Computed values

According to r2SCAN, the 14 O atoms (those within 4 Å of the defect) at an O vacancy holding one H (charge +1; as H on metal; the missing O was bonded to 1 In and 3 Ga; nearest metals Ga at 2.0 Å, Ga at 2.3 Å, Ga at 2.4 Å, In at 2.5 Å and Ga at 3.7 Å) in amorphous InGaZnO4 (a-InGaZnO4) (remark: not checked against measurements; a learned potential made the glass; without the cell's charged background, about 0.2 eV higher per unit of positive charge) has an average initial-state O 1s BE shift vs. the same atoms in the defect-free cell of 0.16 eV.